Computed values

When a Zn atom (neighbours O at 1.97, 2.01, 2.04 and 2.09 Å; H at 1.81 Å; nearest metal Ga at 2.97 Å; 1.81 Å from the defect) at interstitial H (charge -1; as H on metal; nearest metals Zn at 1.8 Å, Zn at 2.0 Å, Ga at 2.0 Å, Ga at 2.8 Å and Zn at 3.1 Å) in amorphous InGaZnO4 generated with a cooling rate of 3 K/ps is calculated with r2SCAN ΔSCF (remark: not checked against measurements; a learned potential made the glass; usually not the lowest form at this charge; without the cell's charged background, about 0.2 eV higher per unit of positive charge), the core-level Zn 2p binding-energy shift (relative to its element's mean in the defect-free film) is -0.55 eV.